rhombohedral Pb2SSe [R-3m, #166], (0001) in-plane biaxial strain of +1.5% by PET-MAD-S 1.6 (machine-learned potential) -> E_strained − E_unstrained 2.492 meV atom⁻¹, average in-plane stress (σxx + σyy)/2 (tensile > 0) 0.940 GPa
triclinic Al2GaInSb4 [P1, #1], ordered, space group P1, 58% unlike pairs by PET-OMat-S (machine-learned potential) -> Voigt–Reuss–Hill shear modulus 24.67 GPa, E_VRH 62.51 GPa, largest normal-mode wavenumber at the simulation cell's Brillouin-zone center 302.7 cm-1, energy relative to the Cm ordering with 46% unlike pairs -0.729 meV atom⁻¹, Hill-averaged Poisson ratio 0.267, empirical-model Hv 3.726 GPa